Simulation summary

Q: What does r²SCAN give for TaIrSi (Pnma)?
A: The mass per unit volume is 15.14 g/cm3, the cohesive energy is 7.46 eV/atom and the density of states at the Fermi level is 0.172 per eV per atom.

Task: estimate the r2SCAN+rVV10 result for TaI3Br2 (P-1).
Answer: mass per unit volume 5.53 g/cm3 and ΔE vs. competing phases 8 meV atom⁻¹

Task: estimate the r2SCAN+U result for Li2CrMoO4 (R-3m).
Answer: mass per unit volume 4.98 g/cm3 and ΔE vs. competing phases 19 meV atom⁻¹

Q: What does r²SCAN give for LaYIr4P4 (P4mm)?
A: The mass per unit volume is 11.26 g/cm3, the ΔE vs. competing phases is 2 meV atom⁻¹, the cohesive energy is 6.12 eV/atom and the density of states at the Fermi level is 0.35 per eV per atom.

Q: What does r2SCAN+U give for Li3V2O5 (P-1)?
A: The mass per unit volume is 3.87 g/cm3 and the ΔE vs. competing phases is 25 meV atom⁻¹.

Q: What does r²SCAN give for Na6CdSn2 (P-62m)?
A: The mass per unit volume is 3.25 g/cm3, the cohesive energy is 1.69 eV/atom and the density of states at the Fermi level is 0.50 per eV per atom.

Q: What does r²SCAN give for Eu2O2(SO4) (I-42m)?
A: The mass per unit volume is 5.93 g/cm3 and the cohesive energy is 5.20 eV/atom.

Task: estimate the r2SCAN+U result for Mn2Fe2O5F3 (Amm2).
Answer: mass per unit volume 4.69 g/cm3 and ΔE vs. competing phases 58 meV atom⁻¹

Task: estimate the GGA-PBE result for Li2CuO5 (Amm2).
Answer: mass per unit volume 3.27 g/cm3, ΔE vs. competing phases 86 meV atom⁻¹, cohesive energy 3.63 eV/atom and density of states at the Fermi level 0.15 per eV per atom

Q: What does r²SCAN give for CrWCl6 (Cm)?
A: The mass per unit volume is 3.98 g/cm3, the ΔE vs. competing phases is 25 meV atom⁻¹ and the cohesive energy is 3.65 eV/atom.

Q: What does GGA-PBE give for Ba2TiNbO6 (Fm-3m)?
A: The mass per unit volume is 6.29 g/cm3, the ΔE vs. competing phases is -16 meV atom⁻¹, the cohesive energy is 6.47 eV/atom and the density of states at the Fermi level is 0.23 per eV per atom.

Q: What does r2SCAN+rVV10 give for LiEuScTe3 (Cmcm)?
A: The mass per unit volume is 5.90 g/cm3, the ΔE vs. competing phases is 54 meV atom⁻¹ and the cohesive energy is 4.16 eV/atom.

Task: estimate the r²SCAN result for InBF4 (Pnma).
Answer: mass per unit volume 3.62 g/cm3, ΔE vs. competing phases -104 meV atom⁻¹ and cohesive energy 4.74 eV/atom

Q: What does r2SCAN+rVV10 give for Ba2CuF6 (Cmce)?
A: The mass per unit volume is 5.68 g/cm3, the ΔE vs. competing phases is -20 meV atom⁻¹ and the cohesive energy is 5.02 eV/atom.

Q: What does r²SCAN give for orthorhombic BaNi2P4?
A: The mass per unit volume is 5.12 g/cm3, the ΔE vs. competing phases is -30 meV atom⁻¹, the cohesive energy is 4.32 eV/atom and the density of states at the Fermi level is 0.271 per eV per atom.

Q: What does r²SCAN give for CoZnAl2 (P42/mnm)?
A: The mass per unit volume is 4.99 g/cm3, the ΔE vs. competing phases is 45 meV atom⁻¹, the cohesive energy is 3.63 eV/atom and the density of states at the Fermi level is 0.15 per eV per atom.

Task: estimate the GGA-PBE result for Hf3Ni4Si4 (Immm).
Answer: mass per unit volume 9.41 g/cm3, ΔE vs. competing phases -20 meV atom⁻¹, cohesive energy 5.98 eV/atom and density of states at the Fermi level 0.25 per eV per atom

Task: estimate the r²SCAN result for Lu2YZrN4 (P4/mmm).
Answer: mass per unit volume 9.20 g/cm3, cohesive energy 6.71 eV/atom and density of states at the Fermi level 0.15 per eV per atom

Task: estimate the r²SCAN result for Ba2AlTaN4 (I-4).
Answer: mass per unit volume 6.53 g/cm3 and cohesive energy 5.65 eV/atom

Task: estimate the optB86b-vdW result for KSrAs (P63/mmc).
Answer: mass per unit volume 3.81 g/cm3 and ΔE vs. competing phases 18 meV atom⁻¹

Q: What does GGA-PBE give for Cs2NiVCl6 (I4/mmm)?
A: The mass per unit volume is 3.80 g/cm3, the cohesive energy is 3.36 eV/atom and the density of states at the Fermi level is 0.87 per eV per atom.

Task: estimate the r2SCAN+U result for FeVO4-II.
Answer: mass per unit volume 3.96 g/cm3
In experiments on FeVO4 (P-1), the density is 3.68 g/cm³.

Q: What does GGA-PBE give for Re3S2Cl5 (I-4)?
A: The mass per unit volume is 3.77 g/cm3, the ΔE vs. competing phases is 29 meV atom⁻¹ and the cohesive energy is 4.35 eV/atom.

Q: What does r²SCAN give for GdPt3 (P63/mmc)?
A: The mass per unit volume is 17.39 g/cm3, the ΔE vs. competing phases is 57 meV atom⁻¹, the cohesive energy is 6.21 eV/atom and the density of states at the Fermi level is 0.86 per eV per atom.

Q: What does r2SCAN+D4 give for GaGe2Br7 (C2/m)?
A: The mass per unit volume is 3.91 g/cm3.

Q: What does r²SCAN give for Sc6Ru2Al (Immm)?
A: The mass per unit volume is 4.45 g/cm3, the ΔE vs. competing phases is 40 meV atom⁻¹, the cohesive energy is 4.90 eV/atom and the density of states at the Fermi level is 0.75 per eV per atom.

Q: What does r²SCAN give for GdVO4 (I41/amd)?
A: The mass per unit volume is 5.48 g/cm3, the ΔE vs. competing phases is -220 meV atom⁻¹ and the cohesive energy is 6.59 eV/atom.
In the lab, it shows a density of 5.47 g/cm³ (single crystal).

Task: estimate the r²SCAN result for Na2MgSn (P63/mmc).
Answer: mass per unit volume 2.85 g/cm3, ΔE vs. competing phases -58 meV atom⁻¹ and cohesive energy 2.07 eV/atom

Q: What does r²SCAN give for Pb2AlO2(AsO4) (Pmn21)?
A: The mass per unit volume is 6.20 g/cm3, the ΔE vs. competing phases is 80 meV atom⁻¹ and the cohesive energy is 4.73 eV/atom.

Task: estimate the r²SCAN result for La2Rh5B4 (Fmmm).
Answer: mass per unit volume 8.85 g/cm3, cohesive energy 6.20 eV/atom and density of states at the Fermi level 0.34 per eV per atom

Q: What does r²SCAN give for Zr2Ni2Sn (P4/mbm)?
A: The mass per unit volume is 8.14 g/cm3, the ΔE vs. competing phases is 46 meV atom⁻¹, the cohesive energy is 5.38 eV/atom and the density of states at the Fermi level is 0.46 per eV per atom.

Q: What does r²SCAN give for K3Ca2U3S8 (R-3m)?
A: The mass per unit volume is 4.64 g/cm3, the ΔE vs. competing phases is 33 meV atom⁻¹, the cohesive energy is 4.86 eV/atom and the density of states at the Fermi level is 0.05 per eV per atom.